We ran r2SCAN on HSE06 geometries on a Cl dopant on a C site next to a Mg dopant on a Si site in 4H-carborundum (polytype: 4H, defect charge: 0, total spin: 1/2, C site: hexagonal, Si site: quasi-cubic, approx. defect point group: C1) and found that its net unpaired spin on all carbon atoms combined is 0.28 electrons, its net unpaired spin on all chlorine atoms combined is 0.02 electrons, its net unpaired spin on all magnesium atoms combined is 0.00 electrons and its net unpaired spin on all silicon atoms combined is 0.70 electrons.